Simulation summary

diffusion of the pair of substitutional S and a vacancy on Al sites along the (101)[010] symmetric tilt grain boundary in θ-CuAl2 was studied in GGA-PBEsol (remark: not checked against measurements; a lower structure of the clean boundary exists), where its ΔE_seg (reference: same defect in bulk CuAl₂, negative = segregation favored) equals -0.52 eV.
diffusion of the interstitial N along the coincidence interface of Al-terminated θ-CuAl2(001) with two sheets of graphene (matched at 3:20 surface cells, rotated by 15°, graphene strained by 3.5% and -0.4%) was studied in r2SCAN+rVV10 (remark: the same calculation in r2SCAN missed its lab check; an idealized interface), where its ΔE_seg (reference: same defect in bulk CuAl₂, negative = segregation favored) equals 0.09 eV.